Calculated properties

PBEsol gives the (001) surface of Ca2Pd2Au3 (C2/m) (12.8 Å film) a vacuum work function of 4.50 eV.
PBEsol gives the (110) surface of Ru5GeSi4 (P4/mmm) (4.1 Å film) a vacuum work function of 4.84 eV.
vdW-DF3-opt1 gives a GeYZr(100) slab (I4/mmm) (8.2 Å slab) a vacuum work function of 3.53 eV.
r²SCAN+SOC gives a Pd3Se(100) slab (Cmcm) (7.7 Å slab) a vacuum work function of 4.20 eV.
PBEsol predicts that an O4PtSn(010) slab (Cmmm) (13.2 Å slab) (remark: doubtful) has a vacuum work function of 6.12 eV.
r2SCAN predicts that a BaIrO6Pd(11-20) slab (P312) (7.8 Å slab) has a vacuum work function of 5.88 eV.
HSE06 gives an Ag3IrY4(110) slab (P4/mmm) (12.4 Å slab) a vacuum work function of 3.37 eV.
r2SCAN gives a Sc2Se(100) slab (Pnma) (10.8 Å slab) a vacuum work function of 3.51 eV.
r2SCAN gives a PtSnY(10-10) slab (P-62m) (12.9 Å slab) a vacuum work function of 3.28 eV.
r²SCAN+rVV10 predicts that the (101) surface of V3Cr2Ru (P4/mmm) (11.0 Å film) has a vacuum work function of 3.98 eV.
HSE06 predicts that a Co2Fe3(101) slab (P4/mmm) (11.0 Å slab) (remark: doubtful) has a vacuum work function of 3.80 eV.
r2SCAN predicts that a (11-20) film of LaAuAs (about 9 Å thick (on the ordered crystal's own axes), with Ni for the outermost Au) has a vacuum work function of 3.11 eV.